Computed values

We ran HSE on NaAcCl<sub>4</sub> (I4<sub>1</sub>/amd) and found that its calculated lowest direct bandgap is 6.01 eV, its calculated E<sub>gap</sub> with SO coupling is 5.85 eV and its calculated lowest direct energy gap with spin–orbit effects is 6.01 eV.

We ran r²SCAN on Cr<sub>2</sub>Al (P-3m1) and found that its shear modulus G is 107 GPa, its modulus of elasticity is 241 GPa, its Poisson's ratio is 0.13, its mass density is 5.39 g/cc, its modulus of hydrostatic compression is 109 GPa and its universal elastic anisotropy (A<sub>U</sub>) is 0.88. In experiments on Cr2Al (I4/mmm), the density is 5.633 g/cm³ (X-ray).